First-principles data

We ran transition-state theory on r2SCAN+rVV10 on the reaction Hf(NEtMe)4 → Hf(NEtMe)3* + NEtMe* (Hf(NEtMe)4 = tetrakis(ethylmethylamido)hafnium) at a full inhibitor layer of butanethiol (bound by BuSH → C4H9S* + ½ H2; 5.7 per nm²), less one molecule per cell, on bare Ru(0001) surface (1.57 nm² cell, gas at 10 Pa) (remark: not checked against measurements; from a constrained structure, not a true saddle; with estimated vibrations) and found that its log10 of the pre-exponential factor for the reaction from the adsorbed state in s⁻¹ at 250 °C is 9.7 and its lg(k/s⁻¹) for the reaction starting from the adsorbed state, 250 °C is -40.2.
When the reaction [C5H7O2]* + MoO2Br2 → Br* + [C5H7O2]MoO2Br* at a full inhibitor layer of acetylacetone (enol) (bound by Hacac → C5H7O2* + ½ H2; 3.3 per nm²) on bare Mo(110) surface (1.54 nm² cell, gas at 10 Pa) is calculated with transition-state theory on r2SCAN+rVV10 (remark: not checked against measurements; from a constrained structure, not a true saddle; the adsorbed precursor is ionized, so this holds only at about one per cell; the true top may be higher; with estimated vibrations), the log10 of the pre-exponential factor for the reaction from the adsorbed state in s⁻¹ at 400 °C is 12.0 and the lg(k/s⁻¹) for the reaction starting from the adsorbed state, 400 °C is 2.0.
When the reaction [C11H19O2]* + MoCl5 → Cl* + [C11H19O2]MoCl4 at a full inhibitor layer of 2,2,6,6-tetramethyl-3,5-heptanedione (enol) (bound by Hthd + NH2* → C11H19O2* + NH3; 1.7 per nm²), less one molecule per cell, on amorphous Si₃N₄ with 4.3 NH₂ and 4.3 NH per 100 Å² of surface (1.16 nm² cell, gas at 10 Pa) is calculated with transition-state theory on r2SCAN+rVV10 (remark: not checked against measurements; a higher saddle may lie on the way; from a constrained structure, not a true saddle; its edge-sharing tetrahedra may be unusually reactive; one patch of a glass that a learned potential made; the adsorbed precursor is ionized, so this holds only at about one per cell; the reference layer relaxed to a lower form; the slab has a lower form; with estimated vibrations), the log10 of the pre-exponential factor for the reaction from the adsorbed state in s⁻¹ at 400 °C is 10.6 and the lg(k/s⁻¹) for the reaction starting from the adsorbed state, 400 °C is -16.3.
When the reaction SiPh(OMe)3 → SiPh(OMe)2* + OMe* (SiPh(OMe)3 = trimethoxy(phenyl)silane) on bare Cu(111) surface (1.48 nm² cell, gas at 10 Pa) is calculated with transition-state theory on r2SCAN+rVV10 (remark: this method missed its lab check on sticking probabilities), the log10 of the pre-exponential factor for the reaction from the adsorbed state in s⁻¹ at 250 °C is 12.1 and the lg(k/s⁻¹) for the reaction starting from the adsorbed state, 250 °C is 1.2.
When the reaction HfCp2Cl2 → C10H9Cl2Hf* + H* (by C-H scission; HfCp2Cl2 = dichlorobis(cyclopentadienyl)hafnium) at a full inhibitor layer of acetic acid (bound by AcOH → C2H3O2* + ½ H2; 7.4 per nm²), less one molecule per cell, on bare W(110) surface (1.48 nm² cell, gas at 10 Pa) is calculated with transition-state theory on r2SCAN+rVV10 (remark: not checked against measurements; from a constrained structure, not a true saddle; with estimated vibrations), the log10 of the pre-exponential factor for the reaction from the adsorbed state in s⁻¹ at 250 °C is 12.0 and the lg(k/s⁻¹) for the reaction starting from the adsorbed state, 250 °C is -26.9.
We ran transition-state theory on r2SCAN+rVV10 on the reaction [C5H4N]* + Hf(NMe2)4 → NMe2* + [C5H4N]Hf(NMe2)3* (Hf(NMe2)4 = tetrakis(dimethylamido)hafnium) at a full inhibitor layer of pyridine (bound by pyridine → C5H4N* + H*; 3.8 per nm²) on bare C54-TiSi2(001) (1.57 nm² cell, gas at 10 Pa) (remark: not checked against measurements; from a constrained structure, not a true saddle; the slab has a lower form; with estimated vibrations) and found that its log10 of the pre-exponential factor for the reaction from the adsorbed state in s⁻¹ at 250 °C is 8.1 and its lg(k/s⁻¹) for the reaction starting from the adsorbed state, 250 °C is -25.4.
When the reaction [CH3O3S]* + Ru(EtCp)2 → EtCp* + [CH3O3S]Ru(EtCp) (Ru(EtCp)2 = bis(ethylcyclopentadienyl)ruthenium) at a full inhibitor layer of methanesulfonic acid (bound by MeSO3H + OH* → CH3SO3* + H2O; 0.7 per nm²) on SiOCH model surface of methylated a-SiO₂ (2.8 Si-CH₃/nm², 1.4 OH/nm²) (1.45 nm² cell, gas at 10 Pa) is calculated with transition-state theory on r2SCAN+rVV10 (remark: not checked against measurements; a higher saddle may lie on the way; from a constrained structure, not a true saddle; one patch of a glass that a learned potential made; the slab may have a lower form; with estimated vibrations), the log10 of the pre-exponential factor for the reaction from the adsorbed state in s⁻¹ at 250 °C is 13.2 and the lg(k/s⁻¹) for the reaction starting from the adsorbed state, 250 °C is -24.7.
We ran transition-state theory on r2SCAN+rVV10 on the reaction O-H* + Hf(NMe2)4 → O-Hf(NMe2)3* + HNMe2 (Hf(NMe2)4 = tetrakis(dimethylamido)hafnium) at a full inhibitor layer of aniline (bound by aniline + OH* → C6H6N* + H2O; 4.5 per nm²), less one molecule per cell, on amorphous Al₂O₃ surface bearing 7.2 OH groups per nm² (1.11 nm² cell, gas at 10 Pa) (remark: not checked against measurements; from a constrained structure, not a true saddle; one patch of a glass that a learned potential made; the slab has a lower form; with estimated vibrations) and found that its log10 of the pre-exponential factor for the reaction from the adsorbed state in s⁻¹ at 250 °C is 8.9 and its lg(k/s⁻¹) for the reaction starting from the adsorbed state, 250 °C is -32.0.
When the reaction AlMe3 → AlMe2* + Me* (AlMe3 = trimethylaluminium) on amorphous HfO₂ surface bearing 6.7 OH groups per nm² (1.19 nm² cell, gas at 10 Pa) is calculated with transition-state theory on r2SCAN+rVV10 (remark: this method missed its lab check on sticking probabilities; one patch of a glass that a learned potential made; with estimated vibrations), the log10 of the pre-exponential factor for the reaction from the adsorbed state in s⁻¹ at 250 °C is 12.7 and the lg(k/s⁻¹) for the reaction starting from the adsorbed state, 250 °C is 6.8.
We ran transition-state theory on r2SCAN+rVV10 on the reaction EtOH → OEt* + H* (by O-H scission; EtOH = ethanol) on amorphous TiO₂ surface bearing 4.1 OH groups per nm² (1.46 nm² cell, gas at 10 Pa) (remark: this method missed its lab check on sticking probabilities; one patch of a glass that a learned potential made; the saddle may be that of another motion; with estimated vibrations) and found that its log10 of the pre-exponential factor for the reaction from the adsorbed state in s⁻¹ at 250 °C is 14.0 and its lg(k/s⁻¹) for the reaction starting from the adsorbed state, 250 °C is 7.6.
When the reaction BuSH → SH* + C4H9* (BuSH = butanethiol) on bare Ta(110) surface (1.23 nm² cell, gas at 10 Pa) is calculated with transition-state theory on r2SCAN+rVV10 (remark: this method missed its lab check on sticking probabilities; a lower path may exist; with estimated vibrations), the log10 of the pre-exponential factor for the reaction from the adsorbed state in s⁻¹ at 250 °C is 12.5 and the lg(k/s⁻¹) for the reaction starting from the adsorbed state, 250 °C is 7.8.
We ran transition-state theory on r2SCAN+rVV10 on the reaction [C4H9N]H* + Ru(EtCp)2 → [C4H9N]Ru(EtCp)* + EtCpH (Ru(EtCp)2 = bis(ethylcyclopentadienyl)ruthenium) at a full inhibitor layer of butylamine (bound by BuNH2 → C4H10N* + ½ H2; 5.6 per nm²) on bare TiN(100) surface (1.78 nm² cell, gas at 10 Pa) (remark: not checked against measurements; a structure isn't fully relaxed; from a constrained structure, not a true saddle; its electronic state is in doubt; with estimated vibrations) and found that its log10 of the pre-exponential factor for the reaction from the adsorbed state in s⁻¹ at 250 °C is 13.5 and its lg(k/s⁻¹) for the reaction starting from the adsorbed state, 250 °C is -54.9.
We ran transition-state theory on r2SCAN+rVV10 on the reaction O-H* + Ru(EtCp)(NC4H4) → O-Ru(NC4H4)* + EtCpH (Ru(EtCp)(NC4H4) = (ethylcyclopentadienyl)(pyrrolyl)ruthenium) on amorphous MoO₃ with 4.1 OH/nm² (model of the native oxide on Mo) (1.46 nm² cell, gas at 10 Pa) (remark: this method missed its lab check on sticking probabilities; one patch of a glass that a learned potential made; with estimated vibrations) and found that its log10 of the pre-exponential factor for the reaction from the adsorbed state in s⁻¹ at 250 °C is 12.6 and its lg(k/s⁻¹) for the reaction starting from the adsorbed state, 250 °C is -2.2.